Simulation summary

crystal & space group & system & functional & result \\
\hline
M'-type gadolinium tantalate & - & - & HSE12s & mh* (harmonic average over directions) 1.740 m_0; max. atomic spin moment ms 6.958 μ_B \\
Ba2PbSi2O7 & I4/mmm & P = 10 GPa & r2SCAN & mh* (harmonic average over directions) 1.190 m_0 \\
Zn2Cd3SeTe4 & Cm & - & AM05 & mh* (harmonic average over directions) 0.176 m_0 \\
Tl3MnCl5 & I4/mcm & - & HISS & mh* (harmonic average over directions) 0.978 m_0; VRH shear modulus G 7.86 GPa; Young's modulus (Voigt–Reuss–Hill average) 20.40 GPa; elastic constant C11 24.76 GPa; elastic constant C12 9.44 GPa; elastic constant C13 14.42 GPa \\